Computed values

formula & symmetry & functional & lowest zone-center optical phonon frequency (negative if imaginary) [cm⁻¹] \\
\hline
ZnScAsO & P4/nmm & DFT (PBEsol) & 42.44 \\
PtLaBN & P4/nmm & MACE-MPA-0 (machine-learned potential) & 68.75 \\